Si(111) functionalized with CH₃ at one per top Si atom, one impact of a neutral 25 eV Ar atom, impact along the surface normal, b = 1.03 Å relative to H 2.3 Å above the top and b = 1.30 Å relative to H 2.3 Å above the top, slab at 0 K, depths from the host's highest atom, sign negative above it
functional: r²SCAN molecular dynamics
remark: one trajectory, not a mean
projectile's kinetic energy 41 fs into the simulation: 13.10 eV
projectile's kinetic energy 49.2 fs into the simulation: 10.17 eV
projectile's kinetic energy 84.9 fs into the simulation: 4.66 eV
projectile's kinetic energy 110.8 fs into the simulation: 0.93 eV
projectile's kinetic energy 135.3 fs into the simulation: 0.27 eV
projectile's kinetic energy 294.5 fs into the simulation: 0.35 eV